Computed values

crystal, symmetry, case, method, remark, result
an extra Mn atom in amorphous HfSiO4, -, "charge +1, mean over cells' lowest sites", r2SCAN, this method missed its lab check; a learned potential made the glass; charge or spin leaves the guest in some cells, nearest-neighbor distance of Mn 1.97 Å
indium phosphide (InP), F-43m, "Mn on In's site at the In core of the 90° Shockley partial, Burgers vector 1/6⟨112⟩, line along ⟨110⟩, glide plane (111), core structure: glide set, with the double-period reconstruction, one defect per 16.7 Å of line", r2SCAN, -, "shortest interatomic distance from Mn in the bulk crystal (charge state -1) 2.46 Å; net charge on the manganese atom from Löwdin population analysis, for the bulk defect with total charge -1 1.09 e; Hirshfeld-projected atomic moment of manganese in the bulk for defect charge -1 4.35 Bohr magnetons"